DFT results

Compound, Space group, Case, Functional, Remark, Result
Al7Ag, Cmmm, fixed CuAl7 cell, PBEsol, -, DOS within ~0.2 eV of EF 0.329 states/eV per atom
Pt7Sc, Fm-3m, -, PBEsol, -, frequency of the lowest Γ-point optical mode (negative values denote imaginary frequencies) 84.88 cm-1; electron-phonon coupling strength λ 0.339; mean free path of electrons at room temperature 6.453 nm
ordered TaMo1.5W0.5, Cmmm, -, EAM (force field), -, Hill shear modulus 103.5 GPa; Young's modulus E in the Hill approximation 272.1 GPa; highest phonon frequency at q = 0 for the cell used in the calculation 233.9 cm-1; mixing enthalpy with respect to Cmmm Ta5W and Cmmm Mo5W -57.26 meV per atom; Poisson's ratio νH in the Hill approximation 0.314; aggregate compressional wave velocity VP 5.211 km/s
LaZnAl, P4/nmm, -, r²SCAN, -, phonon-limited basal-plane resistivity at room temperature 35.95 μΩ-cm; 300 K lattice-scattering resistivity along c 130.3 μΩ-cm; electron-phonon coupling strength λ 0.363; mean free path of electrons at room temperature 6.176 nm
Ti4ZrRh, P4/mmm, on the lattice of Hf4ZrRh, r2SCAN+SOC, -, DOS within ~0.2 eV of EF 1.139 states/eV per atom
NiMgZn5, P4/mmm, -, PBEsol, -, frequency of the lowest Γ-point optical mode (negative values denote imaginary frequencies) 75.80 cm-1
Sn7Ge4Si, P3m1, +2.4% biaxial strain parallel to (0001), GFN1-xTB (tight binding), -, strain energy 8.617 meV per atom; average in-plane stress (tensile positive) 1.987 GPa
Cr2MnMo3V6, Cmmm, -, r²SCAN, -, longest Mn bond length in the first coordination shell 2.535 Å
SrSiF6 (strontium fluorosilicate), Fm-3m, -, HSE06, -, calculated lowest direct bandgap 9.355 eV
HRhS2, Pmn21, -1% biaxial strain parallel to (010), rVV10, without LO-TO splitting, highest optical phonon frequency at Γ 2494 cm-1
WRu3, Pmm2, -, PBEsol, -, DOS within ~0.2 eV of EF 0.859 states/eV per atom; Fermi velocity averaged over the Fermi surface 4.516 10⁵ m/s; Hill shear modulus 182.5 GPa; Young's modulus E in the Hill approximation 463.8 GPa; isotropically averaged Drude plasma energy 6.583 eV; ρ × λ (directional average) 6.181 10⁻¹⁶ Ω m²
Sn2Ru3Nb2, R3m, -, r²SCAN, -, frequency of the lowest Γ-point optical mode (negative values denote imaginary frequencies) 117.5 cm-1